{"formula": "fluorite-type Al2Pt", "xc": "PBEsol", "C44 [GPa]": 46.21, "ν_VRH": 0.364, "polycrystalline P-wave velocity [km/s]": 4.904, "transverse elastic wave velocity in the polycrystal [km/s]": 2.264, "Debye temperature from elastic wave velocities [K]": 294.5}
{"formula": "AlAs3In6P4", "sg": "R3m", "xc": "PET-OMat-S (machine-learned potential)", "C44 [GPa]": 26.29}
{"formula": "Cu2O5Zn3", "sg": "R3m", "xc": "MACE-MPA-0 (machine-learned potential)", "C44 [GPa]": 17.54, "ν_VRH": 0.406, "polycrystalline P-wave velocity [km/s]": 5.407, "transverse elastic wave velocity in the polycrystal [km/s]": 2.156, "Debye temperature from elastic wave velocities [K]": 316.4}
{"formula": "S5TeZn6", "sg": "P3m1", "xc": "MACE-MPA-0 (machine-learned potential)", "C44 [GPa]": 21.82, "ν_VRH": 0.313, "polycrystalline P-wave velocity [km/s]": 4.688, "transverse elastic wave velocity in the polycrystal [km/s]": 2.445, "Debye temperature from elastic wave velocities [K]": 292.4}
{"formula": "Li2NbO6V", "sg": "R-3", "case": "on the lattice of Li2TaNbO6", "xc": "CHGNet 0.3.0 (machine-learned potential)", "C44 [GPa]": 72.44, "ν_VRH": 0.117, "polycrystalline P-wave velocity [km/s]": 5.868, "transverse elastic wave velocity in the polycrystal [km/s]": 3.865, "Debye temperature from elastic wave velocities [K]": 565.1}
{"formula": "Al2NbRu3", "sg": "P4/mmm", "xc": "MACE-MPA-0 (machine-learned potential)", "C44 [GPa]": 104.0, "ν_VRH": 0.270, "polycrystalline P-wave velocity [km/s]": 6.588, "transverse elastic wave velocity in the polycrystal [km/s]": 3.697, "Debye temperature from elastic wave velocities [K]": 501.9}
{"formula": "As3GaInSc", "sg": "I4mm", "xc": "MACE-MPA-0 (machine-learned potential)", "C44 [GPa]": 22.55, "ν_VRH": 0.266, "polycrystalline P-wave velocity [km/s]": 4.177, "transverse elastic wave velocity in the polycrystal [km/s]": 2.360, "Debye temperature from elastic wave velocities [K]": 276.3}
{"formula": "CoMgO2", "sg": "P3m1", "xc": "MACE-MPA-0 (machine-learned potential)", "remark": "not the ground state", "C44 [GPa]": 50.28, "ν_VRH": 0.336, "polycrystalline P-wave velocity [km/s]": 7.134, "transverse elastic wave velocity in the polycrystal [km/s]": 3.543, "Debye temperature from elastic wave velocities [K]": 513.3}